Calculated properties

Crystal; Space group; System; Method; Result
Cd30SnSe21S11; Cm; -; r2SCAN+rVV10; "theoretical density 5.32 g cm⁻³; energy relative to competing phases 24 meV atom⁻¹; cohesive energy 2.84 eV/atom"
orthorhombic Sb(BF4)F4; Cmcm; (011) slab; r2SCAN+rVV10; surface formation energy 0.14 J/m²